NaNbO2 (P-3m1) by revPBE (remark: doubtful: it includes the strain energy of another functional's geometry) -> energy relative to the P63/mmc order 569.3 meV/atom
InCuH2O2 (C2), at 8 GPa by DFT (PBEsol) -> lattice constant a 7.832 Å, lattice constant b 5.075 Å, lattice constant c 2.954 Å, density 6.050 g/cm³, mean distance to the nearest neighbour 1.393 Å, shortest distance from H to its first shell of neighbours 1.002 Å
Cu3Au-type PtNi3, at 8 GPa by DFT (PBE) (remark: doubtful) -> mean Fermi velocity 2.317 10⁵ m/s
tetragonal barium titanate (P4mm) by PBE0 -> calculated band gap 3.93 eV [observed: band gap = 3.2 eV (tetragonal, approximate)]